Computed values

Calculations on InGaTeSe in Ima2 with PBEsol (remark: doubtful: the cell and its end members may not have kept one structure) yield an energy of mixing ΔE_mix (reference states: InGaSe2 and InGaTe2, both in space group I4/mcm) of 10.38 meV per atom.